DFT results

HSE06 ΔSCF on r2SCAN+rVV10 geometries run on AlN(10-10) (clean surface), surface Al atom (bonded to 3 N, and to Co of the adsorbate; level with the adsorbate-free surface's top heavy atom) beside intact adsorbed CoCp(CO)2, coverage 1.08 per nm² (remark: its lab check passed, but had no case like this; its calibration, in a metal, may not carry over) finished: binding energy Eb of the aluminum 2p3/2 level with respect to the vacuum level of the surface without adsorbates (calibrated to one measured line) = 77.77 eV
RPBE ΔSCF on r2SCAN+rVV10 geometries run on uncovered (111) face of aluminum, surface Al atom (bonded to 9 Al, and to N of the adsorbate; 0.2 Å above the adsorbate-free surface's top heavy atom; one of 2 alike) beside the adsorbed product of the step N2H4 → NH2* + NH2* (N2H4 dissociates at its N-N bond), coverage 0.91 per nm² (remark: its lab check passed, but had no case like this; the product may have lower forms) finished: Al 2p3/2 BE (vs. EF, one-point calibration to experiment) = 73.06 eV, Al 2p3/2 core-level shift with respect to the substrate line = 0.42 eV
r2SCAN ΔSCF on r2SCAN+rVV10 geometries run on amorphous Al2O3 with 7.2 OH groups/nm², surface Al atom (bonded to 4 O, and to N of the adsorbate; 1.8 Å below the adsorbate-free surface's top heavy atom) beside intact adsorbed Zr(NMe2)4, coverage 0.45 per nm² (remark: its lab check passed, but had no case like this; one small patch, and a learned potential made the glass; the surface is metastable, as it has a lower form; its calibration, in a metal, may not carry over; at best metastable, as a reacted form is lower) finished: binding energy Eb of the aluminum 2p3/2 level with respect to the vacuum level of the surface without adsorbates (calibrated to one measured line) = 79.40 eV